Relaxed structures from a DFT study of As on Si's site at the perfect screw dislocation in Si (Fd-3m)

They can include metastable forms and reference structures, such as a clean host or a free molecule. Learned potentials proposed many of the starting structures, and made any amorphous part.

The defect in the dipole's cell (AsSi575, charge -1), relaxed in r2SCAN:
576
Lattice="20.3435 -18.8596 1.9249 19.8426 18.8596 -1.9245 0 0 15.3992" pbc="T T T"
Si 28.89 9.821 -0.944
Si 13.286 8.968 -0.694
Si 26.657 9.076 -0.729
Si 13.278 6.612 -0.627
Si 15.507 9.772 -0.56
Si 24.415 13.01 -0.574
Si 17.765 5.873 -0.464
Si 24.439 5.926 -0.53
Si 19.984 6.68 -0.452
Si 19.977 9.036 -0.497
Si 22.198 9.843 -0.537
Si 15.508 12.131 -0.534
Si 22.193 12.202 -0.488
Si 17.727 12.931 -0.453
Si 17.792 3.52 -0.321
Si 17.707 15.286 -0.321
Si 19.916 16.104 -0.296
Si 15.733 0.365 -0.027
Si 39.052 0.386 0.006
Si 19.842 18.455 -0.045
Si 13.567 -0.45 0.052
Si 5.589 0.445 0.085
Si 28.79 0.54 0.285
Si 24.648 -3.504 0.389
Si 13.502 -2.809 0.364
Si 5.478 2.789 0.364
Si 34.515 3.477 0.408
Si 26.871 -2.698 0.53
Si 32.295 2.659 0.545
Si 7.711 3.511 0.612
Si 11.304 -6.016 0.726
Si 11.316 -3.697 0.65
Si 7.706 5.886 0.704
Si 29.148 -6.667 0.831
Si 30.009 6.69 0.874
Si 30.017 9.044 0.94
Si 9.052 -6.681 1.05
Si 9.922 6.654 1.05
Si 9.925 9.019 0.966
Si 31.364 -5.9 1.175
Si 27.761 6.008 1.18
Si 12.162 9.762 1.186
Si 25.547 9.851 1.243
Si 31.362 -3.524 1.266
Si 27.748 3.689 1.254
Si 14.409 5.845 1.344
Si 25.546 12.215 1.302
Si 6.763 -2.661 1.38
Si 12.201 2.682 1.353
Si 16.634 6.642 1.435
Si 23.325 6.707 1.406
Si 16.63 8.997 1.38
Si 23.32 9.064 1.372
Si 18.851 9.802 1.426
Si 14.386 12.909 1.381
Si 4.545 -3.486 1.5
Si 33.593 -2.802 1.512
Si 25.565 2.794 1.532
Si 14.423 3.488 1.494
Si 21.106 5.901 1.481
Si 18.844 12.158 1.466
Si 21.06 12.966 1.459
Si 10.28 -0.545 1.607
Si 18.916 2.734 1.638
Si 21.128 3.545 1.615
Si 21.032 15.32 1.6
Si 33.482 -0.46 1.803
Si 25.504 0.434 1.839
Si 23.338 -0.382 1.915
Si 2.19 0.417 1.908
Si 12.401 0.357 1.886
Si 18.989 0.385 1.904
Si 35.701 0.362 1.907
Si 16.781 -0.43 1.956
Si 6.668 -0.337 2.033
Si 19.149 -16.122 2.192
Si 21.36 -15.305 2.209
Si 21.279 -3.54 2.206
Si 16.831 -2.782 2.187
Si 23.49 -2.725 2.249
Si 21.341 -12.95 2.34
Si 19.086 -6.699 2.341
Si 21.305 -5.894 2.348
Si 14.618 -3.585 2.295
Si 35.647 2.703 2.28
Si 4.352 3.577 2.29
Si 16.875 -12.218 2.386
Si 23.56 -12.146 2.412
Si 16.87 -9.859 2.434
Si 23.562 -9.788 2.441
Si 19.092 -9.056 2.386
Si 14.63 -5.94 2.427
Si 14.651 -13.02 2.481
Si 25.791 -6.627 2.509
Si 10.152 -2.768 2.518
Si 12.41 -9.082 2.636
Si 25.783 -8.982 2.576
Si 12.414 -6.735 2.639
Si 28.045 -3.494 2.573
Si 31.153 3.492 2.583
Si 28.029 -5.862 2.695
Si 8.807 2.87 2.659
Si 31.148 5.855 2.719
Si 28.805 0.558 2.808
Si 8.703 0.564 2.935
Si 28.891 9.838 2.915
Si 7.934 -5.863 3.04
Si 11.056 5.852 3.043
Si 32.512 -6.746 3.099
Si 28.906 2.866 3.089
Si 26.662 9.076 3.148
Si 7.943 -3.495 3.158
Si 30.256 -2.774 3.215
Si 11.056 3.485 3.187
Si 13.282 6.634 3.228
Si 26.66 6.719 3.163
Si 13.279 8.995 3.16
Si 24.439 5.932 3.33
Si 15.51 9.77 3.288
Si 22.195 9.836 3.311
Si 15.508 12.122 3.311
Si 24.411 13 3.265
Si 34.72 -3.596 3.431
Si 17.758 5.867 3.384
Si 19.979 6.674 3.394
Si 19.974 9.03 3.35
Si 22.19 12.193 3.359
Si 17.723 12.933 3.397
Si 36.931 -2.789 3.542
Si 3.397 -2.717 3.481
Si 15.563 2.7 3.476
Si 17.781 3.511 3.524
Si 24.454 3.577 3.455
Si 17.7 15.289 3.53
Si 22.245 2.766 3.562
Si 19.909 16.104 3.558
Si 26.771 -0.342 3.712
Si 3.235 -0.377 3.824
Si 36.874 -0.436 3.78
Si 15.605 0.358 3.831
Si 22.293 0.416 3.829
Si 39.078 0.384 3.837
Si 19.827 18.453 3.831
Si 13.379 -0.456 3.934
Si 20.103 -0.403 3.858
Si 5.4 0.44 3.903
Si 32.502 0.359 3.855
Si 22.486 -16.093 4.108
Si 18.022 -15.344 4.15
Si 17.951 -3.568 4.127
Si 20.163 -2.754 4.102
Si 30.385 -0.553 4.126
Si 24.637 -3.489 4.235
Si 13.488 -2.8 4.213
Si 5.463 2.798 4.216
Si 18 -12.988 4.288
Si 24.681 -12.929 4.339
Si 20.22 -12.179 4.274
Si 20.216 -9.822 4.313
Si 15.753 -6.723 4.339
Si 22.437 -6.658 4.298
Si 17.971 -5.923 4.26
Si 34.512 3.49 4.266
Si 15.753 -9.08 4.374
Si 22.439 -9.017 4.352
Si 24.66 -5.851 4.391
Si 26.857 -2.669 4.351
Si 32.294 2.679 4.417
Si 13.534 -12.235 4.451
Si 26.905 -12.149 4.508
Si 13.534 -9.883 4.514
Si 26.908 -9.794 4.517
Si 11.255 -3.521 4.465
Si 7.649 3.686 4.498
Si 11.263 -5.895 4.563
Si 7.665 6.005 4.57
Si 29.149 -6.685 4.684
Si 30.019 6.657 4.708
Si 29.138 -9.043 4.762
Si 9.928 9.026 4.818
Si 30.017 9.02 4.779
Si 9.047 -6.66 4.911
Si 9.918 6.668 4.896
Si 31.402 -6.023 5.01
Si 27.803 5.888 5.039
Si 31.419 -3.704 5.081
Si 27.809 3.513 5.131
Si 12.16 9.772 5.063
Si 25.532 9.873 5.091
Si 6.772 -2.692 5.2
Si 12.211 2.652 5.231
Si 14.409 5.833 5.193
Si 16.631 8.994 5.23
Si 23.315 9.066 5.223
Si 25.531 12.227 5.156
Si 14.395 12.887 5.232
Si 4.552 -3.503 5.338
Si 14.432 3.471 5.348
Si 21.098 5.905 5.33
Si 16.633 6.637 5.286
Si 23.315 6.709 5.258
Si 18.853 9.801 5.275
Si 18.849 12.157 5.313
Si 21.067 12.969 5.307
Si 33.607 -2.823 5.364
Si 25.58 2.786 5.381
Si 21.043 15.325 5.445
Si 8.685 0.535 5.456
Si 18.908 2.736 5.484
Si 21.119 3.55 5.462
Si 33.667 -0.467 5.689
Si 6.565 -0.369 5.738
Si 18.97 0.384 5.731
Si 25.69 0.442 5.657
Si 16.779 -0.433 5.76
Si 23.464 -0.374 5.758
Si 2.19 0.415 5.809
Si 35.827 0.36 5.763
Si 12.298 0.326 5.88
Si 19.156 -16.126 6.036
Si 16.823 -2.783 6.028
Si 21.367 -15.314 6.055
Si 14.613 -3.591 6.139
Si 21.289 -3.53 6.06
Si 23.506 -2.717 6.108
Si 35.666 2.698 6.12
Si 4.348 3.576 6.147
Si 21.346 -12.957 6.188
Si 16.877 -12.211 6.238
Si 19.095 -9.049 6.239
Si 19.091 -6.693 6.195
Si 21.311 -5.886 6.2
Si 14.655 -13.013 6.339
Si 23.566 -12.153 6.262
Si 16.873 -9.853 6.286
Si 23.561 -9.797 6.29
Si 14.629 -5.946 6.267
Si 25.789 -9.016 6.419
Si 12.405 -6.727 6.441
Si 25.785 -6.653 6.353
Si 28.008 -3.503 6.39
Si 8.816 2.757 6.364
Si 12.404 -9.084 6.457
Si 28.01 -5.869 6.536
Si 10.161 -2.878 6.511
Si 31.124 3.483 6.457
Si 30.361 -0.582 6.646
Si 31.134 5.852 6.576
Si 10.263 -0.572 6.786
Si 28.891 9.818 6.756
Si 7.916 -5.857 6.9
Si 30.257 -2.888 6.918
Si 11.04 5.847 6.886
Si 32.509 -6.735 6.994
Si 7.913 -3.493 7.037
Si 11.025 3.479 7.008
Si 26.654 6.726 6.964
Si 13.286 8.965 7.006
Si 26.657 9.075 6.97
Si 28.913 2.759 7.075
Si 13.278 6.61 7.073
Si 15.509 9.763 7.141
Si 24.414 13.01 7.125
Si 17.765 5.874 7.237
Si 24.44 5.926 7.17
Si 19.983 6.68 7.248
Si 19.977 9.036 7.203
Si 22.197 9.843 7.163
Si 15.513 12.118 7.167
Si 22.192 12.201 7.212
Si 17.729 12.925 7.246
Si 34.729 -3.627 7.272
Si 3.416 -2.719 7.323
Si 15.58 2.707 7.335
Si 24.452 3.57 7.3
Si 36.927 -2.795 7.4
Si 22.24 2.765 7.402
Si 17.791 3.521 7.379
Si 17.708 15.28 7.376
Si 19.917 16.101 7.403
Si 32.389 0.323 7.551
Si 22.292 0.413 7.634
Si 3.366 -0.376 7.683
Si 20.084 -0.403 7.685
Si 26.669 -0.374 7.702
Si 36.868 -0.445 7.675
Si 15.733 0.365 7.673
Si 39.056 0.382 7.711
Si 19.847 18.452 7.656
Si 13.567 -0.45 7.752
Si 5.59 0.445 7.785
Si 20.154 -2.754 7.948
Si 22.479 -16.091 7.969
Si 18.032 -15.34 7.995
Si 17.942 -3.563 7.974
Si 28.789 0.535 7.97
Si 18.006 -12.986 8.135
Si 20.224 -12.179 8.12
Si 22.436 -6.662 8.148
Si 17.963 -5.92 8.109
Si 24.646 -3.505 8.088
Si 13.502 -2.809 8.064
Si 5.478 2.789 8.064
Si 34.516 3.469 8.102
Si 24.683 -12.928 8.199
Si 20.218 -9.823 8.161
Si 15.748 -9.08 8.225
Si 22.44 -9.019 8.2
Si 15.744 -6.722 8.19
Si 24.66 -5.863 8.238
Si 26.868 -2.699 8.227
Si 32.3 2.64 8.239
Si 13.521 -12.227 8.302
Si 7.711 3.511 8.311
Si 26.899 -12.129 8.406
Si 13.52 -9.863 8.361
Si 26.906 -9.778 8.394
Si 11.304 -6.016 8.426
Si 11.316 -3.697 8.35
Si 7.706 5.886 8.404
Si 29.146 -6.671 8.528
Si 29.142 -9.035 8.614
Si 30.016 6.671 8.566
Si 30.019 9.031 8.635
Si 9.922 6.654 8.75
Si 9.925 9.018 8.666
Si 9.053 -6.683 8.75
Si 31.364 -5.914 8.873
Si 27.752 3.686 8.946
Si 27.763 6.005 8.877
Si 12.162 9.761 8.887
Si 25.547 9.85 8.942
Si 31.359 -3.541 8.957
Si 14.409 5.846 9.045
Si 25.545 12.215 9.002
Si 6.762 -2.66 9.08
Si 12.201 2.682 9.053
Si 16.634 6.642 9.137
Si 23.325 6.707 9.106
Si 16.63 8.998 9.084
Si 23.32 9.064 9.072
Si 18.851 9.802 9.127
Si 14.391 12.896 9.08
Si 4.545 -3.487 9.2
Si 33.604 -2.867 9.196
Si 25.569 2.793 9.231
Si 14.423 3.488 9.194
Si 21.106 5.902 9.181
Si 18.844 12.157 9.167
Si 21.061 12.965 9.16
Si 10.28 -0.545 9.307
Si 18.916 2.735 9.338
Si 21.128 3.546 9.315
Si 21.032 15.319 9.3
Si 33.525 -0.538 9.426
Si 25.511 0.433 9.541
Si 23.343 -0.382 9.617
Si 2.193 0.416 9.609
Si 12.401 0.357 9.586
Si 18.989 0.385 9.604
Si 35.711 0.355 9.607
Si 16.781 -0.43 9.656
Si 6.669 -0.336 9.733
Si 19.145 -16.126 9.892
Si 21.357 -15.306 9.91
Si 21.279 -3.54 9.906
Si 16.831 -2.783 9.887
Si 23.49 -2.725 9.949
Si 21.34 -12.95 10.04
Si 19.086 -6.7 10.041
Si 21.305 -5.894 10.048
Si 14.618 -3.586 9.994
Si 35.638 2.698 9.98
Si 4.352 3.578 9.99
Si 16.874 -12.221 10.084
Si 23.56 -12.146 10.112
Si 16.869 -9.862 10.133
Si 23.563 -9.787 10.141
Si 19.092 -9.057 10.086
Si 14.629 -5.941 10.126
Si 14.65 -13.026 10.178
Si 25.794 -6.623 10.208
Si 10.151 -2.768 10.217
Si 12.41 -9.087 10.334
Si 25.784 -8.98 10.275
Si 12.414 -6.738 10.338
Si 28.05 -3.484 10.269
Si 31.15 3.484 10.278
Si 28.033 -5.856 10.393
Si 8.808 2.871 10.358
Si 31.151 5.849 10.422
Si 28.809 0.567 10.487
Si 8.704 0.565 10.635
Si 28.892 9.833 10.61
Si 7.934 -5.863 10.739
Si 11.057 5.853 10.743
Si 32.514 -6.748 10.799
Si 28.902 2.87 10.79
Si 26.663 9.074 10.847
Si 7.943 -3.495 10.857
Si 30.271 -2.774 10.909
Si 11.057 3.486 10.886
Si 13.282 6.636 10.929
Si 26.662 6.717 10.861
Si 13.28 8.998 10.862
Si 24.44 5.931 11.029
Si 15.509 9.776 10.993
Si 22.195 9.836 11.011
Si 15.506 12.131 11.02
Si 24.411 12.999 10.964
Si 34.729 -3.612 11.13
Si 17.758 5.867 11.085
Si 19.979 6.675 11.095
Si 19.974 9.031 11.051
Si 22.19 12.194 11.059
Si 17.724 12.934 11.099
Si 36.935 -2.796 11.24
Si 3.396 -2.718 11.181
Si 15.563 2.7 11.176
Si 17.781 3.511 11.225
Si 24.457 3.576 11.154
Si 17.701 15.29 11.232
Si 22.247 2.766 11.261
Si 19.91 16.105 11.258
Si 26.783 -0.344 11.415
Si 3.237 -0.378 11.525
Si 36.876 -0.445 11.481
Si 15.605 0.358 11.531
Si 22.294 0.416 11.529
As 32.516 0.38 11.522
Si 39.08 0.383 11.535
Si 19.827 18.454 11.531
Si 13.379 -0.456 11.633
Si 20.104 -0.403 11.557
Si 5.401 0.441 11.603
Si 22.486 -16.093 11.807
Si 17.951 -3.568 11.827
Si 20.163 -2.755 11.802
Si 30.352 -0.555 11.837
Si 18.017 -15.351 11.852
Si 24.639 -3.489 11.933
Si 13.488 -2.801 11.912
Si 5.464 2.799 11.915
Si 17.996 -12.992 11.988
Si 24.681 -12.928 12.039
Si 20.218 -12.182 11.974
Si 20.215 -9.824 12.013
Si 15.752 -6.725 12.038
Si 22.437 -6.658 11.997
Si 17.971 -5.923 11.96
Si 34.521 3.495 11.973
Si 13.535 -12.239 12.148
Si 15.753 -9.082 12.074
Si 22.439 -9.018 12.051
Si 24.661 -5.851 12.09
Si 26.861 -2.671 12.052
Si 26.906 -12.147 12.207
Si 13.534 -9.885 12.214
Si 26.91 -9.792 12.216
Si 11.255 -3.522 12.164
Si 32.277 2.766 12.16
Si 7.65 3.688 12.198
Si 11.263 -5.897 12.262
Si 7.666 6.007 12.27
Si 29.151 -6.681 12.382
Si 30.018 6.661 12.409
Si 29.14 -9.04 12.461
Si 9.93 9.03 12.517
Si 30.015 9.022 12.477
Si 9.048 -6.664 12.607
Si 9.919 6.671 12.595
Si 31.404 -6.02 12.709
Si 27.803 5.889 12.741
Si 31.419 -3.699 12.782
Si 27.809 3.514 12.834
Si 12.161 9.779 12.763
Si 25.533 9.873 12.79
Si 6.771 -2.692 12.899
Si 12.211 2.652 12.93
Si 14.409 5.834 12.892
Si 16.631 8.997 12.932
Si 23.315 9.066 12.923
Si 25.532 12.227 12.855
Si 14.388 12.915 12.936
Si 4.551 -3.503 13.037
Si 33.606 -2.823 13.049
Si 14.431 3.471 13.047
Si 21.099 5.905 13.03
Si 16.633 6.638 12.987
Si 23.316 6.709 12.957
Si 18.853 9.803 12.976
Si 18.849 12.16 13.014
Si 21.068 12.97 13.008
Si 25.58 2.785 13.081
Si 21.042 15.327 13.146
Si 8.685 0.535 13.156
Si 18.908 2.735 13.183
Si 21.119 3.55 13.161
Si 33.67 -0.476 13.418
Si 6.566 -0.369 13.437
Si 18.969 0.383 13.429
Si 25.695 0.441 13.358
Si 16.778 -0.433 13.459
Si 23.467 -0.375 13.457
Si 2.19 0.415 13.508
Si 35.829 0.369 13.452
Si 12.298 0.326 13.579
Si 19.154 -16.128 13.736
Si 16.823 -2.784 13.727
Si 21.367 -15.315 13.755
Si 14.613 -3.592 13.839
Si 21.291 -3.53 13.76
Si 23.509 -2.717 13.807
Si 35.666 2.702 13.829
Si 4.349 3.577 13.846
Si 21.346 -12.958 13.887
Si 16.876 -12.212 13.939
Si 19.094 -9.05 13.938
Si 19.091 -6.693 13.894
Si 21.312 -5.886 13.9
Si 14.65 -13.008 14.041
Si 23.565 -12.153 13.962
Si 16.872 -9.853 13.986
Si 23.562 -9.797 13.99
Si 14.629 -5.946 13.967
Si 25.79 -9.014 14.119
Si 12.405 -6.727 14.14
Si 25.788 -6.651 14.053
Si 28.011 -3.498 14.091
Si 8.816 2.758 14.064
Si 12.403 -9.084 14.156
Si 28.013 -5.865 14.236
Si 10.161 -2.879 14.21
Si 31.107 3.522 14.189
Si 31.13 5.882 14.287
Si 30.373 -0.571 14.361
Si 10.263 -0.573 14.485
Si 7.917 -5.859 14.597
Si 30.26 -2.88 14.621
Si 11.04 5.848 14.585
Si 32.508 -6.725 14.696
Si 7.913 -3.494 14.735
Si 11.025 3.48 14.707
Si 26.653 6.727 14.665
Si 28.905 2.763 14.783
Si 34.72 -3.588 14.986
Si 3.416 -2.719 15.022
Si 15.58 2.707 15.034
Si 24.451 3.571 14.999
Si 36.929 -2.786 15.101
Si 22.24 2.765 15.101
Si 32.396 0.343 15.257
Si 22.291 0.412 15.332
Si 3.366 -0.376 15.382
Si 20.083 -0.404 15.383
Si 26.673 -0.372 15.404
Si 36.862 -0.438 15.376
Si 20.155 -2.754 15.648
Si 22.48 -16.091 15.668
Si 18.034 -15.339 15.695
Si 17.942 -3.563 15.674
Si 18.006 -12.985 15.836
Si 20.224 -12.179 15.82
Si 22.437 -6.662 15.847
Si 17.964 -5.919 15.808
Si 24.683 -12.927 15.898
Si 20.218 -9.823 15.86
Si 15.748 -9.077 15.926
Si 22.44 -9.019 15.899
Si 15.744 -6.72 15.89
Si 24.661 -5.863 15.937
Si 13.522 -12.219 16.005
Si 26.9 -12.128 16.105
Si 13.52 -9.857 16.062
Si 26.907 -9.776 16.094
Si 29.144 -9.032 16.313
